sapphire (aluminum oxide), Hf substituting for Al, charge 0, spin 1/2, about C3 symmetry, nucleus: Al with 6 O at 1.82 to 1.99 Å, 2.91 Å from the atom with the most spin, mean of 3 alike; DD-PBE0 on HSE06 geometries (remark: the isotropic part lacks core polarization); isotropic hyperfine parameter a for ²⁷Al 9.65 MHz; axial hyperfine coupling constant b of ²⁷Al with A∥ = a + 2b 0.49 MHz
aluminum nitride, Si substituting for N, charge 0, spin 1/2, about C1 symmetry, nucleus: Al with 3 N at 1.86 to 1.89 Å and 1 Si at 2.27 Å, 2.27 Å from the atom with the most spin; DD-PBE0 on HSE06 geometries (remark: the isotropic part lacks core polarization); isotropic hyperfine parameter a for ²⁷Al 106 MHz; axial hyperfine coupling constant b of ²⁷Al with A∥ = a + 2b 18.3 MHz
HfZrO4 (space group Pc), Al on Hf's site next to a vacancy of O, polar orthorhombic phase, Hf and Zr in alternate (001) planes, charge +2, spin 1/2, on the O site with 2 Hf and 2 Zr at a mean 2.19 Å, about C1 symmetry, nucleus: Al with 6 O at 1.91 to 1.96 Å, part of the defect, 1.94 Å from the atom with the most spin; r2SCAN on HSE06 geometries (remark: the isotropic part lacks core polarization); isotropic hyperfine parameter a for ²⁷Al -24.8 MHz; axial hyperfine coupling constant b of ²⁷Al with A∥ = a + 2b 0.78 MHz